| Crystal | Symmetry | System | Method | Remark | Result |
|---|---|---|---|---|---|
| AlMe2(OiPr) adsorbed on amorphous SiO2 with 4.1 Si-CH3 per nm² | - | coverage 0.69 per nm², intact | rev-vdW-DF2//r2SCAN+rVV10 | not checked against measurements; one small patch, and a learned potential made the glass; counts from the monomer, though the vapour can be largely dimers | adsorption energy E_ads (negative = exothermic) -0.97 eV |
| amorphous Al₂O₃ with 7.2 OH per 100 Å² of surface | - | reaction O-H* + MoOF4 → O-MoOF3* + HF at a full inhibitor layer of acetylacetone (enol) (bound by Hacac + OH* → C5H7O2* + H2O; 3.6 per nm²), less one molecule per cell,, 1.11 nm² cell, gas at 10 Pa | transition-state theory on rev-vdW-DF2//r2SCAN+rVV10 | not checked against measurements; from a constrained structure, not a true saddle; one patch of a glass that a learned potential made; the slab has a lower form; the top may be a constrained point on the way into the layer; with estimated vibrations | E_a(from adsorbed state, 400 °C) in the Arrhenius rate law 0.71 eV; base-10 logarithm of the unimolecular rate constant from the adsorbed state in s⁻¹ at 400 °C 7.9; common logarithm of the rate coefficient for the reverse process (per second) at 400 °C 5.3; log10 of the fraction of impinging molecules that react at 400 °C -3.4 |
| wurtzite AlN co-doped with Ca (16.7% of cation sites) and Hf (16.7% of cation sites) | - | stress-free, one quasi-random Al32Ca8Hf8N48 cell, uniform polarization reversal through the layered hexagonal structure | r2SCAN+rVV10 | not checked against measurements | activation barrier for ferroelectric switching 161.3 meV per formula unit; energy of the switched state relative to the initial state, with the dopant sites unchanged -15.8 meV per formula unit; spontaneous polarization P_s (half the switched charge along c) 112.2 μC/cm2 |
| NiAl | Pm-3m | Cu on Al's site at the antiphase boundary on (112), with a shift of 1/2[11-1] | r2SCAN | not checked against measurements | segregation energy at the site closest to the fault plane (negative = bound) -0.431 eV |